{"compound": "Rb2TlKH4", "space_group": "Cmmm", "method": "PBEsol", "remark": "without LO-TO splitting", "ω_max(Γ) [1/cm]": 800}
{"compound": "Y₂ScInN₄", "space_group": "Cmmm, No. 65", "system": "-1% strain applied along the [010] axis", "method": "PBEsol", "mean atomic volume [Å³/atom]": 13}